Computed values

At the GGA-PBEsol level, GaIr₂Mo [No. 123] shows an E_f of -0.4 eV per atom.